DFT results

1. orthorhombic TiSi₂ (titanium silicide) [Fddd, no. 70], Al_Ti center, with a the shortest axis and c the longest: r²SCAN (remark: not checked against measurements) formation energy relative to that of Al's most stable site (extreme Ti-rich limit, where a native defect costs no energy) 3.55 eV, formation energy relative to that of Al's most stable site (extreme Si-rich limit, where a native defect costs no energy) 0.00 eV, formation energy relative to that of Al's most stable site (chemical potentials midway between their two extremes) 0.81 eV
2. NiSi [Pnma], Al on Si's site: RPBE (remark: not checked against measurements) formation energy relative to that of Al's most stable site (extreme Ni-rich limit, where a native defect costs no energy) 0.00 eV, formation energy relative to that of Al's most stable site (extreme Si-rich limit, where a native defect costs no energy) 0.43 eV, formation energy relative to that of Al's most stable site (chemical potentials midway between their two extremes) 0.00 eV
3. ZrSi2 [Cmcm], Al on Si's site, the 4c Si site whose nearest neighbor is Si at 2.39 Å: r²SCAN (remark: not checked against measurements) formation energy relative to that of Al's most stable site (extreme Zr-rich limit, where a native defect costs no energy) 0.28 eV, formation energy relative to that of Al's most stable site (extreme Si-rich limit, where a native defect costs no energy) 0.50 eV, formation energy relative to that of Al's most stable site (chemical potentials midway between their two extremes) 0.28 eV
4. RuSi [Pm-3m], Al on Ru's site: RPBE (remark: not checked against measurements) formation energy relative to that of Al's most stable site (extreme Ru-rich limit, where a native defect costs no energy) 3.28 eV, formation energy relative to that of Al's most stable site (extreme Si-rich limit, where a native defect costs no energy) 0.79 eV, formation energy relative to that of Al's most stable site (chemical potentials midway between their two extremes) 2.03 eV
5. tetragonal MoSi₂ (molybdenum silicide) [I4/mmm, no. 139], Al_Si center: r²SCAN (remark: not checked against measurements) formation energy relative to that of Al's most stable site (extreme Mo-rich limit, where a native defect costs no energy) 0.00 eV, formation energy relative to that of Al's most stable site (extreme Si-rich limit, where a native defect costs no energy) 1.43 eV, formation energy relative to that of Al's most stable site (chemical potentials midway between their two extremes) 0.00 eV
6. cubic NiSi₂ (nickel silicide) [Fm-3m, no. 225], Al_Ni center: PBEsol (remark: not checked against measurements; the real crystal may never be dilute in its defects) formation energy relative to that of Al's most stable site (extreme Ni-rich limit, where a native defect costs no energy) 2.85 eV, formation energy relative to that of Al's most stable site (extreme Si-rich limit, where a native defect costs no energy) 0.72 eV, formation energy relative to that of Al's most stable site (chemical potentials midway between their two extremes) 1.79 eV
7. orthorhombic RhSi (rhodium silicide) [Pnma, no. 62], Al_Rh center: r²SCAN (remark: not checked against measurements) formation energy relative to that of Al's most stable site (extreme Rh-rich limit, where a native defect costs no energy) 4.89 eV, formation energy relative to that of Al's most stable site (extreme Si-rich limit, where a native defect costs no energy) 0.00 eV, formation energy relative to that of Al's most stable site (chemical potentials midway between their two extremes) 1.79 eV
8. Ni2Si [Pnma], Al on Ni's site, the 4c Ni site whose nearest neighbor is Si at 2.32 Å: r²SCAN (remark: not checked against measurements) formation energy relative to that of Al's most stable site (extreme Ni-rich limit, where a native defect costs no energy) 2.46 eV, formation energy relative to that of Al's most stable site (extreme Si-rich limit, where a native defect costs no energy) 0.00 eV, formation energy relative to that of Al's most stable site (chemical potentials midway between their two extremes) 0.78 eV